{"compound": "one W atom on free-standing pristine monolayer h-BN, at 6% biaxial tension", "system": "where it lands, in a periodic sheet of 72 atoms", "method": "r2SCAN+rVV10", "absolute HOMO level on the vacuum scale, atom side [eV]": -3.90, "energy of the lowest unoccupied state referenced to the atom-side vacuum level [eV]": -2.25}